Computed values

Ni2IrZnN in P4/mmm by r²SCAN -> ρ 11.37 g/cm^3, cohesion energy 4.52 eV/atom, density of states at the Fermi level 0.64 per eV per atom
KPd₂P₂ in P4/mmm, no. 123 by r²SCAN -> ρ 4.91 g/cm^3, cohesion energy 3.65 eV/atom, density of states at the Fermi level 0.675 per eV per atom